Compound; Method; Shortest Mo-Mo bond length at the adsorbate/surface interface [Å]; Shortest O-Mo distance (adsorbate O, surface Mo) [Å]; Length of the Mo–O bond in the adsorbed state [Å]
MoO3 on Mo(111); rev-vdW-DF2; 2.47; 1.96; 1.86